compound, space group, system, experiment, method, remark, E_surf [J m-2]
WZ indium phosphide, -, "(10-10) surface plane, 3.6 Å film", "InP (F-43m): surface energy 0.86 J/m² ((110) face, fracture surface energy)", LDA, -, 0.58
L10 NiPt, P4/mmm, "(1 0 1) surface plane, 4.3 Å film", -, MEAM (force field), -, 1.66
TiSi2-type titanium digermanide, -, "(1 0 0) surface plane, 3.8 Å film", -, PBE, -, 1.36
orthorhombic tin monosulfide, Pnma, "(0 1 0) surface plane, 4.0 Å film", -, rVV10, doubtful: it includes the strain energy of another functional's geometry, 0.44
trigonal ordered Sc0.5Al0.5N, P3m1, "(11-20) surface plane, 10.0 Å film", -, r²SCAN, -, 1.51
tetragonal ordered InP0.5As0.5, I-42d, "(1 1 0) surface plane, 8.4 Å film", -, LDA, doubtful: it includes the strain energy of another functional's geometry, 0.73
anatase-type zirconium dioxide, -, "(1 1 0) surface plane, 4.2 Å film", "ZrO2 (amorphous): mean surface energy 0.7 J/m² (surface enthalpy, derived from calorimetric data)", PBEsol, -, 1.81
monoclinic ordered Hf0.5Zr0.5O2, P21/m, "(0 1 0) surface plane, 7.1 Å film", -, SevenNet-l3i5+D3(BJ) (machine-learned potential), -, 1.31
CuRu3, Pm-3m, "(111) surface, 6.5 Å film", -, PBE, doubtful: it includes the strain energy of another functional's geometry, 1.70
β-cesium chloride, -, "(0 0 1) surface plane, 13.8 Å film", -, PBE, doubtful: it includes the strain energy of another functional's geometry, 0.08
rhombohedral ordered In0.4Ga0.6As, R3m, "(11-20) surface plane, 4.1 Å film", -, r²SCAN, doubtful: it includes the strain energy of another functional's geometry, 0.48
Al2SeS, Pmn21, "(100) surface, 3.7 Å film", -, LDA, doubtful: it includes the strain energy of another functional's geometry, 0.58